compound, symmetry, case, method, result
KRhF6, "R-3, #148", +2% biaxial strain in the (10-10) plane, PBEsol+SOC, DOS within ~0.2 eV of E_F 0.757 states/eV per atom; maximum spin magnetic moment on a single atom 1.139 μ_B; maximum absolute local orbital moment 0.211 μ_B
Ti2RuSi2, "P4/mbm, #127", -2.4% uniaxial strain along [100], revTPSS, DOS within ~0.2 eV of E_F 0.565 states/eV per atom
RuCuAl3, "I4mm, #107", -, LDA, DOS within ~0.2 eV of E_F 0.241 states/eV per atom
TiFe3Cd2, P4/mmm, on the lattice of TiFe3Al2, r2SCAN-L, DOS within ~0.2 eV of E_F 0.598 states/eV per atom; degree of spin polarisation around E_F -39.18 %; maximum spin magnetic moment on a single atom 2.254 μ_B
CrHfPt6, P4/mmm, -, r²SCAN, DOS within ~0.2 eV of E_F 0.850 states/eV per atom; degree of spin polarisation around E_F 36.32 %; maximum spin magnetic moment on a single atom 3.447 μ_B
TiCrP, "P-62m, #189", +1.6% biaxial strain in the (0001) plane, MS-B86bl, DOS within ~0.2 eV of E_F 0.503 states/eV per atom; energy relative to the unstrained structure 7.811 meV atom⁻¹; average of the two in-plane principal stresses (tension taken as positive) 6.298 GPa
Mg4AgAl3, "P4/mmm, #123", -, GGA-PBEsol, DOS within ~0.2 eV of E_F 0.371 states/eV per atom
Pd3GeSe5, "R3, #146", -, GGA-PBEsol, DOS within ~0.2 eV of E_F 0.368 states/eV per atom